According to PBE, Hf2ZrSiO8 (Pmm2) has a m$_{e}$* of 0.40 m₀.

According to optB86b-vdW, BAlN$_{2}$ (P3m1, no. 156) has a m$_{e}$* of 0.50 m₀.

At the PBEsol level, KLaSn$_{2}$O$_{6}$ (potassium lanthanum tin oxide) (P4/mmm, no. 123) (under uniaxial strain of +2% in the [001] direction, other dimensions fixed) shows a m$_{e}$* of 0.19 m₀.

According to r2SCAN, LaPbAlZrO$_{6}$ (F$\bar{4}$3m, no. 216) (remark: doubtful) has a m$_{e}$* of 0.86 m₀.

At the GFN1-xTB (tight binding) level, SnSi5C6 (P3m1) shows a m$_{e}$* of 0.77 m₀.

At the PBE+D4 level, cubic perovskite LaAlO$_{3}$ (+1% isotropic strain within the (111) plane) shows a m$_{e}$* of 0.57 m₀.

According to revPBE+D3(BJ), GaAlN2 (P3m1) (+3% biaxial strain in the (0001) plane) has a m$_{e}$* of 0.22 m₀.

According to AM05, Sc$_{2}$InN$_{3}$ (scandium indium nitride) (Immm, no. 71) has a m$_{e}$* of 0.41 m₀.

According to PBE, Rb5CuSe3 (P-62m) (+3% biaxial strain in the (11-20) plane, other dimensions held) (remark: doubtful: the gap is so narrow that the bands may be inverted) has a m$_{e}$* of 0.21 m₀.

At the r2SCAN level, BaSrTi$_{2}$O$_{6}$ (barium strontium titanium oxide) (Amm2, no. 38) (pressure: 8 GPa) shows a m$_{e}$* of 0.59 m₀.

According to r2SCAN, MgZn3O4 (P3m1) (-0.8% biaxial strain in the (0001) plane) has a m$_{e}$* of 0.25 m₀.

At the optB86b-vdW level, Ga$_{4}$Se$_{3}$S (P3m1, no. 156) (-1% isotropic strain within the (0001) plane) shows a m$_{e}$* of 0.13 m₀.

At the BLYP level, calcite-type ScBO3 (R-3c) shows a m$_{e}$* of 1.57 m₀.

At the PBEsol level, Mg$_{3}$BiH$_{3}$ (magnesium bismuth hydride) (Pm$\bar{3}$m, no. 221) shows a m$_{e}$* of 0.20 m₀.

At the PBE level, CdSnO$_{3}$ (cadmium tin oxide) (R32, no. 155) (-0.8% isotropic strain within the (11$\bar{2}$0) plane) shows a m$_{e}$* of 0.15 m₀.

At the RPBE level, BTaC$_{2}$ (P6$_{3}$mc, no. 186) shows a m$_{e}$* of 0.09 m₀.

According to rev-vdW-DF2, CdZnSe$_{2}$ (cadmium zinc selenide) (P$\bar{3}$m1, no. 164) (lattice parameters set to CdZnTe$_{2}$ values) has a m$_{e}$* of 0.13 m₀.

According to GLLB-SC, Al$_{4}$P$_{3}$As (Cm, no. 8) (-2.4% uniaxial deformation along [010]) has a m$_{e}$* of 0.33 m₀.

According to PBEsol, Ba$_{3}$SrTa$_{2}$O$_{9}$ (barium strontium tantalum oxide) (P$\bar{3}$m1, no. 164) ((11$\bar{2}$0) in-plane biaxial strain of +2%, no out-of-plane cell relaxation) has a m$_{e}$* of 0.71 m₀.

At the PBE+D3 level, SiO$_{2}$ (P6$_{3}$22, no. 182) ((11$\bar{2}$0) in-plane biaxial strain of +1.5%, no out-of-plane cell relaxation) shows a m$_{e}$* of 0.56 m₀. As measured, SiO2 (amorphous) has an electron mass of 0.5 m_e (film, tunnelling effective mass, thermally grown thin oxide, Fowler-Nordheim tunnelling).

According to WC, Tl$_{2}$Cd$_{2}$Cl$_{3}$I$_{3}$ (P$\bar{4}$m2, no. 115) has a m$_{e}$* of 0.38 m₀.

At the PBEsol level, LaYSc$_{2}$O$_{6}$ (lanthanum yttrium scandium oxide) (P$\bar{3}$m1, no. 164) shows a m$_{e}$* of 0.94 m₀.

At the PBE level, BaSnZr$_{2}$O$_{6}$ (barium tin zirconium oxide) (P4/mmm, no. 123) (remark: doubtful) shows a m$_{e}$* of 0.90 m₀.

At the PBEsol level, Rb3Ge3Br2ClI6 (Cm) (-1.5% biaxial strain in the (001) plane) shows a m$_{e}$* of 0.14 m₀.